Simulation summary

In2GaPAs2 (space group P3m1), neutral P_Ga (next to 3 As and 1 P), 48-atom cell, from the pure elements by MACE-MPA-0+D3(BJ) (machine-learned potential) → defect formation energy 1.9 eV
Nb2CuC (space group P63/mmc), neutral V_Nb, 32-atom cell, from the pure elements by DFT (PBEsol) → defect formation energy 3.8 eV